When a neutral Fe vacancy (V<sub>Fe</sub>) (site 2 of 6) in GaFe<sub>14</sub>Ge [Cmmm] (32-atom cell, from the pure elements) is calculated with r2SCAN+rVV10, the formation energy is 2.22 eV.
When a neutral Zr-on-Zn antisite (Zr<sub>Zn</sub>) in ZnMoZrHf [P4mm] (32-atom cell, from the pure elements) is calculated with PBEsol, the formation energy is 1.24 eV.
When a neutral La vacancy (V<sub>La</sub>) (site 5 of 5) in BiLa<sub>14</sub>Mg [P4/mmm] (32-atom cell, from the pure elements) is calculated with HSE06 (remark: doubtful: it includes the strain energy of another functional's geometry), the formation energy is 1.08 eV.
We ran HSE06 on a neutral native Cs interstitial (Cs<sub>i</sub>) in VCsN<sub>2</sub> [Fd-3m] (32-atom cell, from the pure elements) (remark: doubtful: it includes the strain energy of another functional's geometry) and found that its formation energy is 6.21 eV.
We ran mBEEF on a neutral Sb vacancy (site 2 of 2) in Ga6P3AsSb2 [P3m1] (36-atom cell, from the pure elements) (remark: doubtful: it includes the strain energy of another functional's geometry) and found that its formation energy is 2.29 eV.
When a neutral native Se interstitial (Se<sub>i</sub>) in Y<sub>8</sub>PSe<sub>4</sub>S<sub>3</sub> [R-3m] (32-atom cell, from the pure elements) is calculated with TM (remark: doubtful: it includes the strain energy of another functional's geometry), the formation energy is 2.44 eV.
We ran r2SCAN+D3(BJ) on a neutral Ba interstitial in Ba6SSe3Te2 [C2/m] (36-atom cell, from the pure elements) (remark: doubtful: it includes the strain energy of another functional's geometry) and found that its formation energy is 2.32 eV.
We ran PET-OMat-S (machine-learned potential) on a neutral Au vacancy (V<sub>Au</sub>) in AuNaGe [Imm2] (24-atom cell, from the pure elements) and found that its formation energy is 1.15 eV.
When a neutral Ir vacancy (Vac<sub>Ir</sub>) in AlIrV<sub>6</sub> [Pm-3] (32-atom cell, from the pure elements) is calculated with PBEsol, the formation energy is 5.45 eV.
When a neutral Ga vacancy (V<sub>Ga</sub>) in Ga<sub>2</sub>Na<sub>2</sub>SSe<sub>3</sub> [C2] (48-atom cell, from the pure elements) is calculated with HSE06 (remark: doubtful: it includes the strain energy of another functional's geometry), the formation energy is 4.18 eV.
We ran r2SCAN on a neutral Ne interstitial defect (Ne<sub>i</sub>) in BiLa<sub>4</sub>As<sub>2</sub> [P2<sub>1</sub>/m] (28-atom cell, from the pure elements) and found that its formation energy is 1.11 eV.
We ran r2SCAN on a neutral O vacancy (V<sub>O</sub>) (site 4 of 5) in KMgH<sub>9</sub>C<sub>2</sub>O<sub>10</sub> [P-1] (46-atom cell, from the pure elements) (remark: doubtful: it includes the strain energy of another functional's geometry) and found that its formation energy is 4.66 eV.